Relaxed structures from a DFT study of an O vacancy near the interface of amorphous HfO2 on amorphous SiO2 (model 2)

They can include metastable forms and reference structures, such as a clean host or a free molecule. Learned potentials proposed many of the starting structures, and made any amorphous part.

A reaction's end (H2Hf40O150Si35), relaxed in r2SCAN:
227
Lattice="11 0 0 0 11 0 0 0 24.807" pbc="T T T"
O 3.118 1.68 0.013
Hf 7.712 1.775 0.312
O 4.959 9.4 0.445
O 7.239 8.05 0.473
O 2.424 9.902 0.456
Hf 1.402 0.738 0.683
O 0.752 7.681 0.655
O 8.717 3.339 1.029
Hf 6.638 4.52 1.085
O 5.319 6.173 1.142
Hf 8.608 9.274 1.306
O 4.537 3.847 1.437
Hf 10.532 4.209 1.46
Hf 4.514 1.868 1.624
O 0.281 2.219 1.635
Hf 3.362 5.55 1.627
O 8.226 0.234 1.72
Hf 5.395 8.039 1.832
O 3.364 7.753 1.946
O 6.52 2.281 2.001
O 1.549 4.495 2.144
Hf 1.528 8.693 2.141
O 0.645 10.66 2.233
O 9.909 8.514 2.492
O 2.74 1.257 2.584
O 7.383 5.277 2.672
O 6.832 9.226 2.832
O 5.105 0.316 2.892
O 10.237 5.481 2.985
Hf 7.059 0.374 3.361
Hf 0.658 1.392 3.535
O 1.146 7.237 3.561
O 3.253 5.657 3.667
O 5.402 7.213 3.907
Hf 1.252 5.159 4.016
Hf 10.108 7.298 4.031
O 2.285 9.632 4.145
Hf 3.606 0.189 4.301
O 0.013 3.2 4.372
Hf 7.178 5.531 4.561
O 7.544 1.787 4.695
O 10.188 0.763 4.762
O 8.236 7.306 4.8
O 7.885 10.148 4.912
O 1.973 1.315 5.044
O 5.5 4.43 5.005
Hf 6.46 8.609 5.009
O 4.452 1.89 5.068
O 4.974 10.002 5.235
O 10.717 8.883 5.258
O 8.121 4.08 5.408
Hf 4.245 6.011 5.409
O 10.972 5.975 5.49
O 2.417 4.531 5.646
Hf 9.436 2.593 5.655
Hf 1.657 8.961 5.949
Hf 6.17 2.677 5.966
O 6.255 6.676 6.135
Hf 9.473 10.362 6.123
Hf 2.9 2.728 6.222
O 3.049 7.494 6.194
O 2.818 10.405 6.838
O 6.047 0.906 7.047
O 6.341 8.934 7.04
O 8.921 1.08 7.098
O 10.013 3.796 7.217
O 4.53 3.143 7.262
Hf 0.076 5.55 7.394
O 8.914 8.945 7.53
O 0.325 10.111 7.461
Hf 4.865 10.258 7.523
O 4.383 5.697 7.628
O 7.157 3.261 7.749
O 1 7.531 7.731
O 1.833 2.167 7.783
Hf 7.471 7.365 7.756
O 9.403 6.483 8.045
O 1.842 5.02 8.245
Hf 2.976 6.858 8.33
Hf 1.714 0.185 8.642
Hf 7.302 1.237 8.714
Hf 10.486 8.554 8.734
Hf 5.33 4.163 8.813
O 7.012 5.546 8.789
O 3.945 8.633 8.768
Hf 8.722 4.278 8.931
O 3.635 0.534 9.035
O 6.064 10.599 9.136
Hf 1.512 3.399 9.501
O 10.72 4.594 9.484
O 7.157 8.083 9.524
O 5.883 2.363 9.705
O 8.834 2.417 9.662
O 0.532 1.531 9.754
O 3.522 3.484 9.961
O 1.698 9.568 10.017
O 10.238 9.988 10.172
O 8.052 0.12 10.361
O 2.92 6.749 10.385
O 10.752 7.409 10.41
O 5.182 5.343 10.489
Hf 9.853 0.951 10.819
Hf 4.429 1.361 10.769
O 8.652 5.389 10.761
Hf 3.492 8.71 10.822
Hf 6.553 9.615 10.82
Hf 6.83 6.473 10.933
O 4.578 10.351 11.233
O 1.486 4.497 11.259
O 5.325 7.976 11.27
Hf 10.627 5.427 11.388
Hf 3.469 5.019 11.612
O 2.679 1.667 11.729
Hf 0.252 8.969 11.723
O 7.917 8.077 11.834
O 10.004 3.434 11.959
O 5.98 1.243 12.094
O 0.39 0.345 12.194
O 2.145 8.978 12.619
O 8.671 1.363 12.664
O 4.754 3.941 12.763
O 6.526 5.91 12.814
O 0.332 7.006 12.759
Si 1.645 1.164 12.863
O 7.261 10.148 12.903
Si 7.139 0.79 13.045
O 7.462 3.537 13.02
O 9.819 9.355 13.047
Si 8.947 2.97 13.068
O 2.766 5.996 13.247
Si 8.311 8.857 13.171
Si 6.151 4.465 13.386
O 1.133 2.389 13.78
O 2.441 0.207 13.91
O 0.389 4.887 13.868
Si 1.311 6.247 13.857
Si 2.309 9.632 14.133
O 9.666 3.058 14.521
O 7.965 8.115 14.549
O 6.942 1.158 14.582
Si 0.25 3.44 14.595
O 3.627 8.975 14.748
O 6.127 4.464 15.011
O 1.047 9.359 15.134
O 1.342 6.853 15.374
O 5.852 10.017 15.614
O 8.366 5.748 15.747
Si 6.105 0.591 15.838
Si 8.515 7.376 15.877
O 4.696 1.386 16.012
Si 4.599 9.087 16.015
O 0.736 3.621 16.112
O 10.027 7.838 16.085
Si 0.609 8.12 16.104
Si 7.164 4.741 16.206
O 5.118 7.597 16.331
O 7.59 3.377 16.925
O 7.013 0.833 17.152
O 7.605 7.792 17.164
O 2.606 2.156 17.265
O 4.157 3.995 17.294
O 3.846 9.679 17.307
H 4.941 4.577 17.444
O 6.292 5.526 17.367
Si 4.296 2.104 17.467
Si 1.324 3.067 17.501
Si 6.152 7.138 17.479
H 3.348 4.416 17.665
O 0.974 8.384 17.666
Si 6.691 2.307 17.829
O 0.084 2.419 18.326
O 1.859 4.339 18.447
O 4.183 0.932 18.673
Si 3.67 10.414 18.747
O 5.544 7.463 18.904
Si 0.894 9.174 19.105
O 2.128 10.207 19.172
O 7.393 2.301 19.281
O 10.572 10.105 19.282
O 9.579 4.276 19.564
Si 10.528 2.956 19.751
O 4.553 9.679 19.883
Si 2.003 4.344 20.091
O 8.142 10.88 20.201
Si 5.196 8.267 20.252
Si 8.09 1.467 20.449
O 0.886 8.148 20.373
O 9.671 1.861 20.54
O 3.48 3.842 20.52
O 7.835 6.207 20.485
O 9.056 8.454 20.466
Si 9.481 9.999 20.476
O 0.84 3.353 20.638
O 1.811 5.816 20.659
Si 9.052 5.18 20.808
O 4.239 7.331 21.148
O 6.549 8.509 21.075
O 10.288 6.1 21.242
Si 7.903 7.66 21.227
Si 0.721 6.825 21.3
O 5.925 4.135 21.607
O 7.296 1.895 21.79
Si 4.346 3.954 21.891
O 10.055 10.348 21.943
O 8.527 4.215 22.003
Si 7.167 3.413 22.364
O 4.191 2.486 22.616
O 3.884 5.292 22.701
Si 4.29 6.891 22.709
O 8.229 7.524 22.813
O 0.971 7.049 22.873
O 3.878 10.75 23.206
O 5.779 6.959 23.305
O 3.474 8.082 23.488
Si 9.978 10.826 23.48
Si 4.229 1.266 23.666
O 8.824 0.922 23.774
O 0.392 0.501 23.869
O 6.862 3.273 23.951
Si 7.236 7.019 23.99
Si 3.685 9.488 24.282
Si 0.979 6.476 24.409
O 9.629 9.611 24.503
O 7.659 5.625 24.606
O 5.524 1.214 24.679
O 10.881 5.293 24.686
O 2.427 5.84 24.75

A reaction's end (H2Hf40O150Si35), relaxed in r2SCAN:
227
Lattice="11 0 0 0 11 0 0 0 24.807" pbc="T T T"
Hf 7.72 1.785 0.311
O 4.971 9.377 0.432
O 2.438 9.892 0.447
O 7.26 8.032 0.487
Hf 1.41 0.731 0.665
O 0.718 7.704 0.708
O 8.72 3.345 1.045
Hf 6.634 4.513 1.091
O 5.315 6.167 1.136
Hf 8.616 9.285 1.288
O 4.518 3.849 1.411
Hf 10.529 4.215 1.465
Hf 4.518 1.873 1.609
O 0.293 2.219 1.617
Hf 3.351 5.555 1.607
O 8.221 0.239 1.718
Hf 5.409 8.029 1.829
O 3.375 7.757 1.946
O 6.514 2.317 1.986
O 1.547 4.502 2.137
Hf 1.558 8.708 2.158
O 0.655 10.663 2.224
O 9.877 8.537 2.516
O 2.747 1.256 2.573
O 7.376 5.293 2.669
O 6.833 9.226 2.834
O 5.117 0.328 2.884
O 10.238 5.492 2.989
Hf 7.067 0.364 3.366
Hf 0.667 1.397 3.519
O 1.151 7.248 3.571
O 3.258 5.66 3.651
O 5.411 7.209 3.903
Hf 1.258 5.167 4.011
Hf 10.112 7.308 4.031
O 2.296 9.639 4.145
Hf 3.617 0.199 4.291
O 0.017 3.205 4.356
Hf 7.184 5.534 4.561
O 7.553 1.786 4.687
O 10.2 0.767 4.754
O 8.247 7.303 4.832
O 7.894 10.146 4.911
O 1.982 1.323 5.032
O 5.507 4.43 4.999
Hf 6.464 8.609 5.001
O 4.461 1.893 5.064
O 4.986 10.01 5.225
O 10.728 8.89 5.261
O 8.123 4.077 5.406
Hf 4.248 6.009 5.398
O 10.981 5.977 5.489
Hf 9.448 2.596 5.647
O 2.43 4.534 5.634
Hf 6.182 2.678 5.959
Hf 1.667 8.967 5.952
O 6.252 6.674 6.13
Hf 9.484 10.367 6.119
Hf 2.908 2.73 6.215
O 3.061 7.499 6.187
O 2.83 10.411 6.839
O 6.059 0.91 7.041
O 6.349 8.935 7.029
O 8.931 1.087 7.091
O 10.025 3.8 7.21
O 4.539 3.139 7.257
Hf 0.084 5.559 7.391
O 8.924 8.952 7.53
O 0.337 10.12 7.462
Hf 4.878 10.263 7.515
O 4.389 5.693 7.622
O 7.163 3.262 7.748
Hf 7.484 7.363 7.733
O 1.009 7.541 7.726
O 1.84 2.167 7.776
O 9.41 6.485 8.04
O 1.85 5.026 8.236
Hf 2.989 6.864 8.319
Hf 1.728 0.19 8.647
Hf 7.316 1.241 8.712
Hf 10.495 8.566 8.735
Hf 5.339 4.159 8.803
O 7.024 5.546 8.779
O 3.957 8.639 8.766
Hf 8.734 4.28 8.923
O 3.649 0.537 9.041
O 6.09 10.594 9.119
Hf 1.519 3.402 9.487
O 10.728 4.594 9.484
O 7.159 8.076 9.502
O 5.897 2.363 9.71
O 8.848 2.419 9.654
O 0.546 1.536 9.761
O 3.528 3.482 9.953
O 1.708 9.571 10.022
O 10.247 10.003 10.174
O 8.056 0.136 10.379
O 2.93 6.757 10.37
O 10.756 7.412 10.403
O 5.189 5.347 10.472
Hf 9.863 0.972 10.834
Hf 4.444 1.365 10.781
O 8.661 5.377 10.759
Hf 3.507 8.714 10.82
Hf 6.572 9.606 10.799
Hf 6.843 6.47 10.908
O 1.495 4.494 11.248
O 4.609 10.352 11.224
O 5.338 7.971 11.266
Hf 10.634 5.416 11.397
Hf 3.474 5.028 11.588
O 2.702 1.658 11.747
Hf 0.257 8.97 11.719
O 7.939 8.073 11.8
O 9.995 3.405 11.962
O 5.976 1.271 12.136
O 0.394 0.376 12.215
O 2.149 8.987 12.623
O 8.67 1.352 12.704
O 4.764 3.943 12.737
O 0.336 7.018 12.74
O 6.558 5.894 12.79
Si 1.662 1.173 12.884
O 7.255 10.132 12.882
O 9.819 9.358 13.042
Si 7.137 0.77 13.059
Si 8.972 2.954 13.111
O 7.483 3.525 13.124
Si 8.315 8.846 13.148
O 2.779 6.046 13.192
Si 6.156 4.464 13.37
O 1.193 2.41 13.81
O 0.4 4.895 13.799
Si 1.328 6.256 13.828
O 2.444 0.202 13.931
Si 2.3 9.627 14.144
O 9.728 3.054 14.541
O 7.944 8.088 14.508
O 6.931 1.058 14.618
Si 0.305 3.477 14.602
O 3.617 8.958 14.761
O 6.019 4.5 14.999
O 1.028 9.363 15.138
O 1.333 6.869 15.338
H 4.155 4.643 15.491
O 8.297 5.709 15.697
O 5.891 9.873 15.681
Si 8.47 7.335 15.839
Si 6.1 0.455 15.853
O 3.343 4.921 15.933
O 4.64 1.161 16.017
H 3.469 5.868 16.047
O 9.989 7.789 16.038
Si 4.588 8.983 16.032
O 0.791 3.755 16.095
Si 0.565 8.105 16.078
Si 7.078 4.737 16.199
O 5.066 7.474 16.327
O 7.507 3.318 16.819
O 7.559 7.759 17.12
O 6.936 0.806 17.194
O 2.828 2.515 17.267
O 3.837 9.54 17.34
O 6.298 5.469 17.416
Si 4.303 1.898 17.462
Si 1.491 3.378 17.491
Si 6.13 7.062 17.488
O 0.908 8.345 17.647
Si 6.646 2.318 17.783
O 0.286 2.568 18.269
O 1.879 4.588 18.521
O 4.109 0.8 18.657
Si 3.623 10.275 18.769
O 5.556 7.478 18.899
Si 0.83 9.133 19.085
O 2.073 10.151 19.146
O 10.53 10.09 19.241
O 7.281 2.354 19.253
O 9.593 4.324 19.5
Si 10.6 3.033 19.659
O 4.475 9.597 19.949
Si 2.03 4.441 20.138
O 8.125 10.922 20.118
O 9.687 1.891 20.324
Si 5.195 8.208 20.278
Si 8.102 1.514 20.355
O 0.847 8.135 20.366
Si 9.446 10.031 20.443
O 7.841 6.222 20.474
O 9.035 8.485 20.482
O 0.841 3.437 20.639
O 3.486 3.866 20.557
Si 9.066 5.193 20.77
O 1.861 5.855 20.856
O 6.54 8.504 21.096
O 10.291 6.106 21.234
O 4.282 7.224 21.16
Si 7.902 7.662 21.239
Si 0.702 6.856 21.356
O 5.95 4.12 21.596
O 7.38 1.907 21.744
Si 4.376 3.936 21.907
O 10.018 10.422 21.901
O 8.558 4.22 21.965
Si 7.207 3.412 22.34
O 4.234 2.45 22.599
Si 4.311 6.847 22.737
O 3.942 5.241 22.788
O 8.242 7.512 22.82
O 0.87 7.154 22.929
O 3.898 10.727 23.198
O 5.796 6.968 23.329
O 3.481 8.062 23.469
Si 9.979 10.843 23.458
Si 4.25 1.242 23.657
O 0.41 0.48 23.846
O 8.852 0.956 23.783
O 6.893 3.259 23.925
Si 7.255 7.006 24
Si 3.696 9.466 24.271
Si 0.934 6.521 24.437
O 9.617 9.62 24.469
O 7.668 5.606 24.609
O 5.54 1.199 24.679
O 10.852 5.322 24.705
O 2.39 5.884 24.748
O 3.13 1.664 24.801

A reaction's end (H2Hf40O150Si35), relaxed in r2SCAN:
227
Lattice="11 0 0 0 11 0 0 0 24.807" pbc="T T T"
O 3.104 1.678 0.021
Hf 7.702 1.785 0.307
O 4.956 9.389 0.437
O 7.256 8.032 0.48
O 2.419 9.909 0.463
Hf 1.385 0.743 0.684
O 0.714 7.71 0.697
O 8.704 3.35 1.025
Hf 6.612 4.518 1.084
O 5.294 6.176 1.123
Hf 8.6 9.285 1.304
O 4.5 3.861 1.411
Hf 10.51 4.221 1.468
Hf 4.502 1.885 1.629
O 0.271 2.228 1.637
Hf 3.331 5.567 1.607
O 8.204 0.245 1.721
Hf 5.393 8.032 1.828
O 3.358 7.762 1.945
O 6.5 2.336 1.981
O 1.528 4.51 2.138
Hf 1.534 8.711 2.162
O 0.637 10.67 2.239
O 9.88 8.537 2.515
O 2.732 1.264 2.591
O 7.357 5.309 2.652
O 6.824 9.226 2.831
O 5.108 0.339 2.894
O 10.218 5.489 2.997
Hf 7.057 0.364 3.376
Hf 0.655 1.403 3.538
O 1.139 7.245 3.567
O 3.246 5.66 3.652
O 5.395 7.215 3.902
Hf 1.247 5.167 4.016
Hf 10.102 7.308 4.036
O 2.285 9.637 4.147
Hf 3.603 0.198 4.303
O 0.015 3.211 4.376
Hf 7.173 5.536 4.551
O 7.541 1.79 4.691
O 10.183 0.772 4.761
O 8.231 7.309 4.811
O 7.883 10.146 4.914
O 1.97 1.318 5.049
O 5.499 4.433 4.995
Hf 6.452 8.607 5.007
O 4.446 1.897 5.068
O 4.978 10.012 5.227
O 10.716 8.89 5.263
O 8.125 4.087 5.388
Hf 4.237 6.01 5.4
O 10.974 5.983 5.495
O 2.424 4.539 5.638
Hf 9.435 2.602 5.656
Hf 6.168 2.681 5.963
Hf 1.656 8.963 5.954
O 6.249 6.674 6.128
Hf 9.474 10.368 6.125
Hf 2.897 2.735 6.222
O 3.05 7.497 6.19
O 2.82 10.406 6.837
O 6.05 0.91 7.041
O 6.333 8.933 7.036
O 8.922 1.088 7.097
O 10.011 3.807 7.217
O 4.531 3.149 7.258
Hf 0.076 5.561 7.398
O 8.906 8.956 7.53
O 0.325 10.117 7.462
Hf 4.865 10.264 7.522
O 4.383 5.701 7.625
O 7.165 3.267 7.737
Hf 7.469 7.366 7.749
O 1.002 7.542 7.732
O 1.831 2.17 7.781
O 9.406 6.499 8.047
O 1.844 5.026 8.238
Hf 2.981 6.865 8.33
Hf 1.714 0.187 8.646
Hf 7.309 1.242 8.71
Hf 10.479 8.557 8.733
Hf 5.334 4.17 8.806
O 7.018 5.548 8.785
O 3.951 8.636 8.77
Hf 8.726 4.28 8.933
O 3.638 0.54 9.025
O 6.07 10.607 9.13
Hf 1.514 3.405 9.494
O 10.723 4.599 9.486
O 7.149 8.083 9.515
O 5.886 2.371 9.689
O 8.837 2.422 9.662
O 0.539 1.539 9.757
O 3.524 3.485 9.955
O 1.713 9.578 10.026
O 10.255 9.999 10.167
O 8.065 0.122 10.354
O 2.926 6.749 10.383
O 10.755 7.414 10.406
O 5.185 5.347 10.483
Hf 9.862 0.961 10.825
Hf 4.433 1.365 10.757
O 8.656 5.387 10.763
Hf 3.501 8.709 10.83
Hf 6.558 9.618 10.81
Hf 6.836 6.473 10.932
O 4.583 10.354 11.224
O 1.492 4.496 11.254
O 5.335 7.978 11.279
Hf 10.632 5.422 11.399
Hf 3.477 5.013 11.607
O 2.699 1.668 11.742
Hf 0.266 8.972 11.714
O 7.933 8.073 11.817
O 6.006 1.244 12.048
O 10.003 3.429 11.966
O 0.398 0.375 12.205
O 2.154 8.98 12.623
O 8.681 1.363 12.675
O 4.768 3.929 12.749
O 0.344 7.016 12.745
O 6.535 5.898 12.809
Si 1.661 1.176 12.88
O 7.271 10.145 12.879
Si 7.145 0.786 13.018
O 9.829 9.367 13.029
Si 8.968 2.966 13.097
O 7.482 3.535 13.085
O 2.775 5.994 13.238
Si 8.325 8.858 13.152
Si 6.152 4.46 13.395
O 1.18 2.41 13.807
O 0.386 4.897 13.831
Si 1.319 6.253 13.844
O 2.446 0.202 13.92
Si 2.305 9.628 14.143
O 6.892 1.133 14.547
O 9.713 3.048 14.537
O 7.983 8.112 14.526
Si 0.289 3.467 14.611
O 3.605 8.95 14.772
O 6.076 4.481 15.022
O 1.032 9.357 15.131
O 1.344 6.853 15.358
O 5.884 9.916 15.572
O 8.353 5.739 15.703
Si 6.111 0.49 15.801
Si 8.512 7.364 15.857
O 4.682 1.222 16.039
Si 4.609 9.03 16.016
O 0.79 3.732 16.11
O 10.025 7.815 16.083
Si 0.605 8.109 16.096
Si 7.163 4.726 16.184
O 5.105 7.532 16.334
O 7.632 3.337 16.831
O 7.099 0.741 17.063
O 7.597 7.782 17.138
O 2.777 2.407 17.157
O 3.911 9.66 17.323
O 6.361 5.494 17.399
Si 4.389 2.06 17.477
Si 1.452 3.233 17.498
Si 6.159 7.102 17.477
Si 6.771 2.221 17.701
O 0.977 8.372 17.656
H 5.198 4.494 18.025
O 4.408 3.939 18.216
O 0.243 2.453 18.295
O 1.813 4.462 18.537
O 4.134 0.944 18.695
Si 3.691 10.398 18.752
O 5.554 7.444 18.902
Si 0.903 9.159 19.096
O 7.396 2.27 19.188
H 4.223 3.969 19.179
O 2.149 10.176 19.163
O 10.589 10.097 19.272
O 9.596 4.266 19.507
Si 10.577 2.96 19.686
O 4.582 9.677 19.892
Si 1.951 4.402 20.155
Si 5.217 8.255 20.248
O 8.15 10.863 20.151
Si 8.111 1.457 20.364
O 9.695 1.838 20.413
O 0.89 8.14 20.369
O 7.85 6.2 20.452
O 9.084 8.447 20.474
Si 9.491 9.997 20.46
O 3.437 3.868 20.603
O 0.807 3.379 20.68
Si 9.066 5.162 20.757
O 1.832 5.835 20.828
O 4.259 7.321 21.148
O 6.575 8.496 21.062
O 10.29 6.086 21.213
Si 7.926 7.643 21.218
Si 0.692 6.857 21.342
O 5.915 4.113 21.582
O 7.323 1.891 21.706
O 8.533 4.199 21.95
O 10.044 10.373 21.929
Si 4.351 3.963 21.956
Si 7.18 3.391 22.317
O 4.192 2.489 22.647
Si 4.3 6.913 22.719
O 3.931 5.304 22.769
O 8.245 7.497 22.804
O 0.86 7.138 22.917
O 3.87 10.75 23.21
O 5.783 7.028 23.309
O 3.45 8.09 23.478
Si 9.962 10.838 23.47
Si 4.221 1.259 23.685
O 8.809 0.935 23.762
O 0.377 0.507 23.869
O 6.869 3.242 23.901
Si 7.242 7.017 23.985
Si 3.674 9.488 24.285
Si 0.92 6.519 24.432
O 9.61 9.623 24.493
O 7.619 5.6 24.575
O 5.514 1.207 24.695
O 10.829 5.33 24.707
O 2.372 5.875 24.742

A reaction's end (H2Hf40O150Si35), relaxed in r2SCAN:
227
Lattice="11 0 0 0 11 0 0 0 24.807" pbc="T T T"
O 3.107 1.723 0.016
Hf 7.735 1.739 0.272
O 4.954 9.42 0.442
O 7.24 8.027 0.474
O 2.417 9.934 0.464
O 0.809 7.662 0.608
Hf 1.405 0.764 0.716
O 8.745 3.311 0.973
Hf 6.641 4.486 1.08
O 5.333 6.167 1.165
Hf 8.604 9.248 1.332
O 4.558 3.839 1.463
Hf 10.542 4.209 1.461
Hf 4.526 1.859 1.621
O 8.246 0.221 1.712
O 0.281 2.233 1.681
Hf 3.385 5.545 1.659
Hf 5.387 8.045 1.824
O 6.547 2.266 1.963
O 3.363 7.757 1.95
Hf 1.508 8.685 2.126
O 1.556 4.496 2.161
O 0.646 10.667 2.252
O 9.953 8.498 2.478
O 2.751 1.256 2.588
O 7.398 5.224 2.663
O 6.83 9.228 2.826
O 5.122 0.331 2.909
O 10.237 5.476 2.988
Hf 7.077 0.386 3.355
Hf 0.645 1.388 3.562
O 1.146 7.236 3.557
O 3.249 5.666 3.693
O 5.407 7.21 3.907
Hf 1.25 5.16 4.028
Hf 10.113 7.299 4.041
O 2.279 9.638 4.154
Hf 3.603 0.194 4.304
O 0.011 3.203 4.407
Hf 7.168 5.532 4.547
O 7.527 1.801 4.695
O 10.165 0.77 4.774
O 8.222 7.309 4.752
O 7.877 10.153 4.912
O 5.49 4.437 5.007
Hf 6.453 8.612 5.009
O 1.968 1.312 5.055
O 4.438 1.898 5.079
O 4.958 9.996 5.242
O 10.705 8.89 5.264
O 8.106 4.093 5.424
Hf 4.241 6.019 5.43
O 10.964 5.984 5.498
Hf 9.423 2.606 5.671
O 2.41 4.54 5.663
Hf 6.153 2.686 5.975
Hf 1.648 8.976 5.955
O 6.263 6.679 6.139
Hf 9.458 10.37 6.139
Hf 2.885 2.734 6.232
O 3.036 7.505 6.204
O 2.804 10.42 6.854
O 6.329 8.937 7.041
O 6.022 0.917 7.055
O 8.894 1.089 7.104
O 9.995 3.807 7.234
O 4.511 3.158 7.273
Hf 0.058 5.564 7.406
O 8.903 8.946 7.542
O 0.304 10.132 7.464
Hf 4.852 10.259 7.524
O 4.372 5.713 7.643
O 0.979 7.545 7.742
O 1.81 2.186 7.791
O 7.124 3.275 7.768
Hf 7.453 7.372 7.776
O 9.374 6.479 8.051
O 1.823 5.036 8.26
Hf 2.956 6.871 8.34
Hf 1.695 0.208 8.648
Hf 7.267 1.25 8.73
Hf 5.309 4.17 8.831
O 6.99 5.557 8.812
Hf 10.478 8.584 8.754
O 3.921 8.652 8.77
Hf 8.7 4.3 8.941
O 3.602 0.558 9.075
O 6.054 10.589 9.127
Hf 1.483 3.414 9.516
O 10.696 4.617 9.495
O 7.139 8.092 9.542
O 5.846 2.364 9.731
O 8.802 2.432 9.656
O 0.507 1.547 9.761
O 3.494 3.498 9.98
O 1.657 9.579 10.016
O 10.203 10.015 10.186
O 8.01 0.149 10.389
O 2.899 6.776 10.393
O 10.727 7.43 10.424
O 5.16 5.355 10.505
Hf 9.82 0.99 10.833
Hf 4.374 1.403 10.816
O 8.633 5.41 10.789
Hf 3.467 8.741 10.822
Hf 6.529 9.633 10.828
Hf 6.802 6.494 10.959
O 4.558 10.382 11.237
O 1.46 4.525 11.263
O 5.294 7.997 11.272
Hf 10.605 5.454 11.4
Hf 3.439 5.046 11.623
Hf 0.223 9.004 11.739
O 2.622 1.734 11.785
O 9.986 3.385 11.91
O 7.883 8.111 11.855
O 0.342 0.394 12.213
O 5.897 1.287 12.168
O 2.132 9.016 12.617
O 8.604 1.374 12.683
O 4.708 3.975 12.788
O 6.472 5.953 12.842
O 0.302 7.055 12.766
Si 1.578 1.218 12.91
O 7.405 3.575 12.867
O 7.204 10.179 12.926
Si 8.878 2.995 13
Si 7.076 0.816 13.084
O 9.785 9.401 13.055
Si 8.276 8.902 13.188
O 2.72 6.017 13.255
Si 6.127 4.483 13.376
O 0.314 4.914 13.8
O 2.379 0.242 13.928
O 1.037 2.41 13.869
Si 1.263 6.265 13.853
Si 2.339 9.661 14.129
O 9.537 3.142 14.47
O 6.89 1.186 14.633
Si 0.117 3.503 14.594
O 7.932 8.185 14.573
O 3.731 9.072 14.661
O 6.207 4.387 14.989
O 1.124 9.334 15.168
O 1.283 6.817 15.384
O 8.363 5.813 15.701
Si 5.976 0.644 15.843
O 4.438 1.159 15.784
O 5.929 10.032 15.776
Si 8.497 7.43 15.888
Si 4.644 9.068 15.981
O 0.468 3.766 16.143
O 10.008 7.918 16.081
Si 0.604 8.11 16.116
Si 7.192 4.772 16.194
O 5.15 7.57 16.251
O 2.131 1.94 16.856
O 7.802 3.461 16.902
Si 3.726 1.837 17.072
O 6.607 1.133 17.227
O 4.426 3.286 17.165
O 7.588 7.813 17.185
O 6.322 5.515 17.347
O 3.781 9.569 17.251
Si 1.13 3.064 17.431
Si 6.138 7.103 17.447
O 0.969 8.334 17.682
H 4.213 3.901 17.869
Si 7.126 2.466 17.989
O 3.939 0.921 18.409
O 0.017 2.386 18.387
O 1.958 4.139 18.363
Si 3.659 10.351 18.664
H 6.134 3.117 18.836
O 5.473 7.449 18.85
O 8.244 1.909 18.993
Si 0.92 9.103 19.126
O 2.179 10.097 19.218
O 10.625 10.062 19.341
O 9.645 4.187 19.693
O 4.7 9.777 19.757
Si 10.618 2.884 19.877
Si 2.102 4.281 19.986
Si 5.224 8.313 20.18
O 0.917 8.095 20.395
Si 8.366 1.388 20.502
O 3.595 3.865 20.453
O 1.834 5.771 20.488
O 7.896 6.146 20.491
O 9.14 8.361 20.494
O 8.282 10.792 20.486
O 0.994 3.296 20.639
Si 9.615 9.882 20.596
O 9.907 1.807 20.844
Si 9.118 5.148 20.88
O 6.601 8.471 20.979
O 4.21 7.494 21.129
Si 7.932 7.609 21.209
O 10.352 6.059 21.302
Si 0.803 6.741 21.271
O 7.29 2.026 21.515
O 5.954 4.236 21.658
Si 4.371 4.02 21.871
O 10.262 10.171 22.042
O 8.577 4.234 22.1
Si 7.193 3.436 22.326
O 4.199 2.557 22.623
O 3.851 5.379 22.61
Si 4.263 6.976 22.67
O 1.122 6.93 22.835
O 8.207 7.509 22.807
O 3.854 10.798 23.203
O 5.743 7.025 23.289
O 3.445 8.131 23.492
Si 9.989 10.787 23.509
O 8.733 0.811 23.658
Si 4.211 1.318 23.66
O 0.322 0.584 23.946
O 6.888 3.186 23.894
Si 7.2 7.016 23.975
Si 3.676 9.532 24.283
Si 1.049 6.43 24.392
O 7.587 5.593 24.554
O 9.657 9.598 24.564
O 5.506 1.219 24.67
O 10.925 5.275 24.681
O 2.486 5.791 24.766
